PBEsol gives Ag<sub>2</sub>GaGeInO<sub>6</sub> [No. 5] (remark: doubtful) a static dielectric constant ε<sub>0</sub> of 8.9.

PBEsol predicts that Ca<sub>2</sub>Cl<sub>6</sub>InNa [No. 146] has a static dielectric constant ε<sub>0</sub> of 9.7.

r2SCAN+D4 predicts that NaH2N [Pmmn] has a static dielectric constant ε<sub>0</sub> of 17.3.

PBEsol predicts that Be<sub>2</sub>SSe [No. 122] (at 12 GPa) has a static dielectric constant ε<sub>0</sub> of 7.2.

r2SCAN predicts that O<sub>3</sub>Te [No. 167] (-1.6% biaxial strain in the (10-10) plane) has a static dielectric constant ε<sub>0</sub> of 12.4.

PBEsol predicts that AgBaI<sub>3</sub> [No. 12] has a static dielectric constant ε<sub>0</sub> of 8.3.

r2SCAN gives Bi<sub>2</sub>CaO<sub>6</sub>Sn [No. 146] (+1% uniaxial strain along [11-20]) a static dielectric constant ε<sub>0</sub> of 28.0.

PBEsol gives wurtzite-derived Mg2SbN3 [Cmc21] a static dielectric constant ε<sub>0</sub> of 9.7.

PBEsol gives As<sub>2</sub>Pt [No. 15] (remark: doubtful) a static dielectric constant ε<sub>0</sub> of 27.9.

PBEsol gives BrCa<sub>4</sub>IN<sub>2</sub> [No. 166] a static dielectric constant ε<sub>0</sub> of 14.4.

PBEsol predicts that BiO<sub>5</sub>PbV [No. 2] (-1.5% uniaxial strain along [001], other dimensions held) has a static dielectric constant ε<sub>0</sub> of 24.1.

When unstrained O2Si (amorphous, quartz glass) is measured, the static permittivity is 3.8. PBEsol gives O<sub>2</sub>Si [No. 72] (-3.6% uniaxial strain along [100], other dimensions held) a static dielectric constant ε<sub>0</sub> of 4.7.

SG4 gives Li2ZnCl4 [P-42m] a static dielectric constant ε<sub>0</sub> of 4.9.

r2SCAN gives Br<sub>2</sub>Cs<sub>2</sub>I<sub>2</sub>Pt [No. 25] a static dielectric constant ε<sub>0</sub> of 5.0.

r2SCAN predicts that BrHOSr [No. 186] has a static dielectric constant ε<sub>0</sub> of 6.4.

PBEsol predicts that Br<sub>5</sub>LiNa<sub>2</sub>Tl<sub>2</sub> [No. 12] has a static dielectric constant ε<sub>0</sub> of 16.4.